Compound	System	Functional	Remark	Result
clean α-Al2O3(0001) surface	surface Al atom (bonded to 3 O, and to N of the adsorbate; 0.3 Å above the adsorbate-free surface's top heavy atom) beside the adsorbed product of the step SiMe2(NMe2)2 → SiMe2(NMe2)* + NMe2*, coverage 0.73 × 10¹⁴ cm⁻²	r2SCAN+rVV10	the product may have lower forms	shortest Al–O bond 1.72 Å; maximum bond distance r_max(Al–O) 1.73 Å; d(Al–N_ads) 1.97 Å
α-cristobalite SiO2(101) surface with 4.9 single silanol groups per nm²	Al atom (in C2H8AlHfO3; bonded to 2 O and 2 C) of the adsorbed product of the step Hf-O-H* + AlMe3 → Hf-O-AlMe2* + CH4 (earlier: HfCl4 binds at O-H and loses Cl as HCl, then H2O replaces the grafted group's Cl with OH, releasing HCl (three times)), coverage 0.61 × 10¹⁴ cm⁻²	r2SCAN+rVV10	the product may have lower forms	shortest Al–O bond 1.80 Å; maximum bond distance r_max(Al–O) 1.91 Å; shortest Al–C bond 1.95 Å; maximum bond distance r_max(Al–C) 1.97 Å; vertical distance above the highest heavy atom of the adsorbate-free surface 2.7 Å